Simulation summary

| formula | system | functional | remark | binding energy offset of the gallium 2p3/2 photoemission peak from the substrate's own peak [eV] |
|---|---|---|---|---|
| pristine (010) facet of β-phase Ga2O3 | surface Ga atom (bonded to 5 O; 1.7 Å below the adsorbate-free surface's top heavy atom) beside reacted AlMe2Cl (split into CH3AlCl (on Ga and O) and CH3 (on Ga)), at a coverage of 0.73/nm² | HSE06 ΔSCF on r2SCAN+rVV10 geometries | its lab check passed, but had no case like this; the surface is metastable, as it has a lower form; other products may be lower | 0.51 |